antipolar orthorhombic (Pbca) HfO2 with Al on 6.25% of the cation sites and compensating vacancies on 1.56% of the O sites, with the dopants filling adjacent cation planes in turn, normal to the polar phase's c axis, stress-free, Hf30Al2O63 cell; LDA (remark: not checked against measurements); shortest lattice parameter of the pseudocubic cell: 4.935 Å; intermediate pseudocubic lattice constant: 4.988 Å; longest pseudocubic lattice parameter: 5.148 Å
non-polar orthorhombic (Pbcn) HfO2 with N on 9.38% of the anion sites and compensating vacancies on 4.69% of the O sites, fully relaxed Hf32O55N6 supercell; r2SCAN+rVV10 (remark: not checked against measurements); shortest lattice parameter of the pseudocubic cell: 4.991 Å; intermediate pseudocubic lattice constant: 5.216 Å; longest pseudocubic lattice parameter: 5.633 Å
monoclinic (P21/c) HfO2 with La on 6.25% of the cation sites, Y on 6.25% of the cation sites and compensating vacancies on 3.12% of the O sites, stress-free, one quasi-random Hf28La2Y2O62 cell; PBEsol (remark: not checked against measurements); shortest lattice parameter of the pseudocubic cell: 5.142 Å; intermediate pseudocubic lattice constant: 5.216 Å; longest pseudocubic lattice parameter: 5.300 Å
antipolar orthorhombic (Pbca) HfO2 with In on 18.8% of the cation sites and compensating vacancies on 4.69% of the O sites, stress-free, one quasi-random Hf26In6O61 cell; r2SCAN+rVV10 (remark: not checked against measurements); shortest lattice parameter of the pseudocubic cell: 5.043 Å; intermediate pseudocubic lattice constant: 5.073 Å; longest pseudocubic lattice parameter: 5.210 Å
Ce-doped tetragonal Hf0.5Zr0.5O2 (P42/nmc) with 12.5% of the cation sites substituted, on a (001) polar-phase template at -2% epitaxial strain, in its own energetically favored orientation, one Hf14Zr14Ce4O64 quasirandom configuration; r2SCAN (remark: not checked against measurements; the tetragonal cell is distorted, and is tetragonal only on average); shortest lattice parameter of the pseudocubic cell: 5.003 Å; intermediate pseudocubic lattice constant: 5.199 Å; longest pseudocubic lattice parameter: 5.336 Å
tetragonal (P42/nmc) ZrO2 with S on 6.25% of the anion sites, fully relaxed Zr32O60S4 supercell; LDA (remark: not checked against measurements; the tetragonal cell is distorted, and is tetragonal only on average); shortest lattice parameter of the pseudocubic cell: 5.117 Å; intermediate pseudocubic lattice constant: 5.135 Å; longest pseudocubic lattice parameter: 5.240 Å
antipolar orthorhombic (Pbca) HfO2 with Y on 12.5% of the cation sites, Si on 6.25% of the cation sites and compensating vacancies on 3.12% of the O sites, stress-free, one quasi-random Hf26Y4Si2O62 cell; PBEsol (remark: not checked against measurements); shortest lattice parameter of the pseudocubic cell: 5.026 Å; intermediate pseudocubic lattice constant: 5.055 Å; longest pseudocubic lattice parameter: 5.255 Å
monoclinic P21/c HfO2 co-doped with In (12.5%) and Nb (12.5%) on the cation sublattice, fully relaxed, single Hf24In4Nb4O64 SQS; r2SCAN+rVV10 (remark: not checked against measurements); shortest lattice parameter of the pseudocubic cell: 5.084 Å; intermediate pseudocubic lattice constant: 5.180 Å; longest pseudocubic lattice parameter: 5.254 Å